DFT results

PBEsol on HSE06 geometries gives Cl on C's site next to Ga on Si's site in 4H-SiC (P63mc) (4H polytype, charge -1, spin 1/2, on the hexagonal site of C and the hexagonal site of Si, about C1 symmetry, nucleus: Si with 3 C at 1.83 to 1.84 Å, 1 Cl at 2.45 Å and 3 Si at 2.63 to 2.64 Å, with the most spin) (remark: the isotropic part lacks core polarization) an isotropic ²⁹Si hyperfine coupling a of -77.0 MHz and an axial ²⁹Si hyperfine coupling b (A∥ = a + 2b) of -33.5 MHz.